| Compound | Space group | Functional | Result |
|---|---|---|---|
| tetragonal BaPd$_{4}$Ag$_{8}$ | I4/mmm | r²SCAN | volume per atom 19 Å^3/atom |
| monoclinic La$_{4}$CuO$_{7}$ | C2/m | r²SCAN | DOS effective mass m$_{d}$* of the conduction band 4.3 mₑ; effective density of states for electrons at T = 300 K 2.2e+20 per cm³; separation between the lowest conduction band and the next one of the same spin 1.84 eV; hole effective mass 0.73 mₑ; m$_{dh}$* 2.7 mₑ; N$_{v}$ at 300 K 1.1e+20 per cm³ |